DFT results

| formula | space group | system | observed | functional | remark | ionisation energy [eV] |
|---|---|---|---|---|---|---|
| MnBi2Te4 | - | atomically thin sheet, under +0.8% of biaxial strain in its plane | - | PBEsol | - | 4.71 |
| Hf3TiSe8 | - | atomically thin sheet | - | PBEsol | - | 5.28 |
| LaYO3 | P-3m1 | (11-20)-oriented surface, 5.6 Å film | - | PBE | doubtful: the cell's symmetry or starting geometry may have kept it from a lower structure | 3.70 |
| CsCl-type KCl | - | (110)-oriented surface, 16.3 Å film | KCl (phase not stated): ionisation energy 8.6 eV (valence band below vacuum level, electron absorption) | PBE | - | 5.57 |